Calculated properties

* ScIn2AlN4 in No. 65, under uniaxial strain of -3% in the [001] direction: PET-MAD-S 1.6 (machine-learned potential) cell volume per atom 11 A^3/atom
* Ba2HgAsSb in No. 11: HSE06 (remark: doubtful) electron effective mass m* 0.46 m_0